Calculated properties

At the r²SCAN level, Cs₂Rb₃F₆ [C2/m] shows a Cs 5p PDOS per atom integrated over occupied states of 5.9, a centroid of the occupied Cs 5p PDOS (E_F = 0) of -5.00 eV, a Rb 4p PDOS per atom integrated over occupied states of 6.0, a centroid of the occupied Rb 4p PDOS (E_F = 0) of -7.25 eV, a F 2p PDOS per atom integrated over occupied states of 5.7 and a centroid of the occupied F 2p PDOS (E_F = 0) of -0.57 eV.